* bare Mo(110) slab, MoO2Cl2 adsorbed on a full inhibitor layer of butanoic acid (bound by nPrCOOH → C4H7O* + O* + ½ H2; 3.9 per nm²), less one molecule per cell,, A = 1.54 nm² per cell: r²SCAN+rVV10 shortest distance from the molecule's O to the surface's Mo 2.06 Å, shortest distance from the molecule's Mo to an inhibitor's O 2.09 Å, height of the precursor's Mo above the undisturbed layer's top heavy atom -2.6 Å, net Bader charge of the adsorbed molecule -0.84 e